Simulation summary

Compound & Space group & System & Method & Result \\
\hline
monoclinic ordered Hf$_{0.5}$Zr$_{0.5}$Cl$_4$ & P2 & [100], [010] shear strain component = +2.25% & PBE+D3(BJ) & mean distance to the nearest neighbour 2.388 Å; shortest distance from Zr to its first shell of neighbours 2.320 Å; longest distance from Zr to its first shell of neighbours 2.682 Å \\
ordered Sn$_{0.5}$Ge$_{0.5}$Bi$_2$Se$_4$ & - & sheet, in-plane strain: +1%, biaxial & r2SCAN & mean distance to the nearest neighbour 2.833 Å; height between the outermost atoms 10.82 Å; shortest distance from Sn to its first shell of neighbours 2.792 Å; longest distance from Sn to its first shell of neighbours 2.828 Å \\
orthorhombic ordered SrHf$_{0.5}$Ti$_{0.5}$O$_3$ & Amm2 & -3% strain along [010], no Poisson relaxation & PBE & mean distance to the nearest neighbour 2.086 Å; shortest distance from O to its first shell of neighbours 1.862 Å; longest distance from O to its first shell of neighbours 2.081 Å \\
ZrSnS4 & - & sheet & PBE & mean distance to the nearest neighbour 2.571 Å; height between the outermost atoms 2.932 Å; lattice constant a 3.678 Å; lattice constant b 6.476 Å; mean distance from the S site to its 3 nearest neighbours 2.594 Å \\